Calculated properties

Compound  Symmetry  System  Functional  Remark  Result
an SnS-type monolayer of SnGeS2 (Ge and S above, Sn and S below)  -  uniform polarization reversal at fixed lattice, s is the path length over all atoms  r²SCAN+rVV10  not checked against measurements  energy relative to the start at s = 0.18 Å 46.9 meV per 4-atom cell; energy relative to the start at s = 0.38 Å 172.5 meV per 4-atom cell; energy relative to the start at s = 0.67 Å 183.8 meV per 4-atom cell; energy relative to the start at s = 0.82 Å 196.8 meV per 4-atom cell; energy relative to the start at s = 1.05 Å 335.7 meV per 4-atom cell; energy relative to the start at s = 1.27 Å 424.4 meV per 4-atom cell
monoclinic ZrO2  P21/c  Sn_{Zr} center, net spin 1 μB at charge +1 and 0 μB at charge 0  HISS  the host itself traps this carrier about as well; this method missed its lab check  transition level above valence band (+1/0) 0.78 eV; transition level below conduction band (+1/0) 5.36 eV
amorphous ternary oxide containing indium and zinc in a mole ratio of 2 to 1  -  O atom (bonded to 1 In and 3 Zn at 1.92 to 2.10 Å), defect-free, quenched sample 3  DFT-r2SCAN  such values missed their lab check; a learned potential made the glass  quadrupole coupling C_Q of ¹⁷O 2.45 MHz; field-gradient asymmetry η 0.81
ZrN  Fm-3m  vacancy-assisted La migration, on Zr's site, paired with a vacancy of Zr, rich limits set by the pure elements or spontaneous vacancies, ignoring other compounds  RPBE on r²SCAN geometries  the same calculation in r2SCAN missed its lab check; diffusion in real samples may be far faster  activation energy of diffusion with equilibrium vacancies (Zr-rich) 5.83 eV; activation energy of diffusion with equilibrium vacancies (N-rich) 3.86 eV
rhombohedral YOF  -  Au_{i} center  r²SCAN with HSE06 band edges  a lower state may be missing; spin-orbit coupling matters here, and is left out; less sure for a partly filled d or f shell; an unsure finite-size correction; the carriers may be the host's own; a charge may not be stable; the host's gap may be too narrow  transition level above valence band (+4/+3) 0.48 eV; transition level below conduction band (+4/+3) 6.16 eV
cubic InP  F-43m  Ga_{i} center, in the lowest form on its migration path  DFT-HSE06  the same calculation in r2SCAN missed its lab check  isotropic principal value of the elastic dipole (positive if it expands the crystal) (charge +3, Fermi level at the valence band top) 11.3 eV
hydroxylated α-Al2O3(0001) with 15.3 bridging OH per nm²  -  reaction O-H* + SnMe(NMe2)3 → O-SnMe(NMe2)2* + HNMe2 (first ligand exchange), 1.37 nm² cell  HSE06-D3(BJ)//r²SCAN+rVV10  not checked against measurements  adsorption energy before reaction (negative if bound) -1.24 eV; reaction energy (from the separated reactants to the separated products, at the best site found) -1.54 eV; reaction energy (from the separated reactants to the adsorbed products, before desorption) -0.47 eV
α-cristobalite SiO2(101) with 4.9 single silanols per nm²  -  etch step (*CH2)(*O)2SiF + H(g) → (*CH2)(*O)SiF• + *OH (H• breaking the Si-O back bond, from the O side; CH2 in place of one of the site's O neighbours), 1.63 nm² cell  r²SCAN+rVV10  -  length of the new O-H bond in the product 0.97 Å
clean GaSb(110)  -  etch step *Ga + *SbH2 + HCl(g) → *Ga-Cl + SbH3(g) (HCl turning SbH2 into SbH3; once the site has reacted with 2 HCl), 1.58 nm² cell  r²SCAN+rVV10  not checked against measurements; a higher saddle may lie on the way; the saddle covers only a later part of the step  activation barrier (from the adsorbed state) 0.67 eV; transition-state energy (relative to the separated reactants) 0.24 eV
reaction of HF with H3O⁺ in water that breaks the Si-O bond of Si(CH2CH2CF3)(CH3)2-OSiH3 (cluster model of a silylated oxide or low-k film)  -  3 further explicit waters, etchant at 1 mol/L, its parts already together, direct path with no adduct  ωB97M-V/SMD//B3LYP-D4  this method missed its lab check  gas-phase electronic part of the Gibbs energy barrier at 25 °C -19.2 kJ/mol; continuum solvation part of the Gibbs energy barrier at 25 °C 38.3 kJ/mol; zero-point part of the Gibbs energy barrier at 25 °C 6.4 kJ/mol; thermal enthalpy part of the Gibbs energy barrier at 25 °C 1.2 kJ/mol; entropic (-TΔS) part of the Gibbs energy barrier at 25 °C 55.0 kJ/mol
Si(110) with a single hydrogen atom chemisorbed on each first-layer silicon atom  -  etch step (*Si)(*SiH)2SiH + H2O(g) + NH3(g) → (*Si)(*SiH)2Si(OH) + H2(g) + NH3(g) (H2O replacing H, with NH3 as the proton's relay), 1.25 nm² cell  transition-state theory on rev-vdW-DF2//r²SCAN+rVV10  r2SCAN+rVV10 missed its lab check on barriers  log10 of the rate constant of crossing the barrier in s⁻¹ (from the adsorbed state, 25 °C) -5.8; log10 of the rate constant of crossing the barrier in s⁻¹ (from the adsorbed state, 250 °C) 0.9; log10 of the rate constant of crossing the barrier in s⁻¹ (from the adsorbed state, 600 °C) 4.3
the gas-phase dissociative electron attachment e⁻ + Te(NEt2)(OH) → Te(NEt2)⁻ + OH  -  -  CCSD(T)//ωB97X-D3(BJ)  not checked against measurements  thermochemical threshold energy at 0 K 1.07 eV
isolated Ca atom on free-standing monolayer 1H-MoS2 with one Re-for-Mo substitution  -  -  RPBE on r²SCAN+rVV10 geometries  not checked against measurements  barrier to pass through the sheet from where it lands 5.96 eV
gas-phase reaction [InMe2(OiPr)]2 → 2 InMe2(OiPr)  -  -  a collision-limit estimate on ωB97M(2)//PBE0-D3(BJ)  not checked against measurements  log10 of an upper bound on the high-pressure rate constant in s⁻¹ (200 °C) -2.5; log10 of an upper bound on the high-pressure rate constant in s⁻¹ (300 °C) 1.6
wurtzite CdSe  -  Te_{Se} center  r²SCAN+rVV10 with HSE06 band edges  -  only stable charge 0.00 e
aqueous-phase hydrolysis of the Mo-O linkage by H3O⁺ in the MoO2(OH)-OMoO2OH cluster representing MoO3  -  no further explicit waters, etchant at 1 mol/L, hydrolysis  ωB97M-V/C-PCM//B3LYP-D4  this method missed its lab check; in ωB97M-V/SMD it lies below a neighboring minimum, so is no barrier from that side; includes the metal's uptake of water; the metal may hold too few waters; with so few waters the separated reactants lie too high, so the etchant seems too reactive; forms with a further bridge, which can be much lower, were left out  Gibbs energy of the transition state relative to the separated reactants (Mo-O breaks, 25 °C) 52.7 kJ/mol
hydrogenated a-SiC containing 42 atom % H (Si40C44H60 supercell)  -  reaction Si-H + CH3OH → Si-OCH3 + H2 of one molecule with one Si-H bond, lowest found in a search over such bonds  PBE0-D3(BJ) on r²SCAN+rVV10 geometries  barely checked against measurements; the glass is a bond-switching model; probably about 0.2 eV too low, to judge by coupled cluster on molecules  transition-state energy (relative to the free gas and the empty glass) 1.13 eV
amorphous ZrF4 (a-ZrF4)  -  reaction ZrBr* + 3 F* → Zr vacancy + ZrF3Br(g) at a top Zr atom (originally bonded to 6 F), 1.39 nm² cell  r²SCAN+rVV10  not checked against measurements; one site of one small amorphous model  desorption energy of the etch product 2.91 eV
V_O defect in the interface region of a-HfO2 on a-SiO2, interface model 2  -  5.3 Å into the amorphous SiO2 from interface 1, total charge 0, reaction: Si-Si + H2O → Si-OH + H-Si  RPBE + transition-state theory with a kT/h prefactor  one path at one site in one model; not checked against measurements  log10 of the zero-point-corrected forward rate per second (at 125 °C) 2.8; log10 of the zero-point-corrected forward rate per second (at 400 °C) 7.1; log10 of the zero-point-corrected reverse rate per second (at 125 °C) -16.1; log10 of the zero-point-corrected reverse rate per second (at 400 °C) -4.0
(01-12)-oriented InF3 surface  -  ligand transfer F* + GeCl4 → Cl* + GeFCl3, which hands Cl to a top In atom (originally bonded to 6 F), 1.17 nm² cell  rev-vdW-DF2//r²SCAN+rVV10  r2SCAN+rVV10 missed its lab check on barriers; a more strongly bound state lies off this path  overall barrier (largest rise from any state to a later one, desorption included) 0.21 eV
aqueous-phase scission of the titanium–oxygen bond in Ti(OH)3-OTi(OH)3 (a molecular model for TiO2) by H3PO4  -  1 further explicit water, etchant at 1 mol/L, a path on which the metal first binds the new group  ωB97M-V/SMD//B3LYP-D4  this method missed its lab check; includes the metal's uptake of water; the metal may hold too few waters; forms with a further bridge, which can be much lower, were left out  electronic energy of the reactant complex relative to the separated reactants -84.3 kJ/mol; electronic energy of the first transition state relative to the separated reactants (Ti-O forms) -80.1 kJ/mol; electronic energy of the first intermediate relative to the separated reactants (with the bond whole and a new group other than water on the metal) -126.7 kJ/mol; electronic energy of the second transition state relative to the separated reactants (H transfer) -62.5 kJ/mol; electronic energy of the second intermediate relative to the separated reactants (with the bond whole and a new group other than water on the metal) -110.2 kJ/mol; electronic energy of the third transition state relative to the separated reactants (Ti-O forms) -74.3 kJ/mol
wurtzite ZnO, clean (10-10) surface  -  ordered monolayer of the alcohol C12H26O (R-OH → RO* + H*, R = dodecyl, H* on a surface anion)  rev-vdW-DF2  not checked against measurements; a small difference, which magnifies errors; at one density or more, protons moved, so the layer isn't quite the equation's product  reaction energy per added molecule (on going from 2.98 to 3.98 per nm², negative if favourable) -2.4 eV; reaction energy per added molecule (on going from 3.98 to 4.47 per nm², negative if favourable) -2.0 eV
adlayer of PtCp on Pt(111)  -  1.69 nm² cell  RPBE//rev-vdW-DF2  not checked against measurements  mean formation energy per adsorbate (0.6 per nm², against Pt(s), CH4(g) and H2(g)) 6.11 eV; mean formation energy per adsorbate (1.2 per nm², against Pt(s), CH4(g) and H2(g)) 6.23 eV; mean formation energy per adsorbate (2.4 per nm², against Pt(s), CH4(g) and H2(g)) 6.71 eV; mean formation energy per adsorbate (3.5 per nm², against Pt(s), CH4(g) and H2(g)) 6.95 eV; mean formation energy per adsorbate (4.1 per nm², against Pt(s), CH4(g) and H2(g)) 7.20 eV; mean formation energy per adsorbate (4.7 per nm², against Pt(s), CH4(g) and H2(g)) 7.46 eV
amorphous Ga-Zn oxide (Ga:Zn = 2:1)  -  Ga atom (bonded to 5 O; to 4 O without the defect; 3.70 Å from the defect) at interstitial H (charge -1; as a hydroxyl; nearest metals Ga at 2.4 Å, Zn at 2.5 Å, Zn at 2.7 Å, Ga at 3.2 Å and Ga at 3.2 Å)  HSE06 on r²SCAN geometries  such values missed their lab check; a learned potential made the glass; metals trap two of the electrons  quadrupole coupling C_Q of ⁷¹Ga -20.6 MHz